Simulation summary

1. AlB$_{3}$N$_{2}$P$_{2}$ (Cm): rev-vdW-DF2 onset of strong absorption (10 per μm) 2.367 eV, reflectance at 589 nm 29.19 %, refractive index at 589 nm 3.349, extinction coefficient at 589 nm 0.066, refractive index at 193 nm 2.584, extinction coefficient at 193 nm 1.781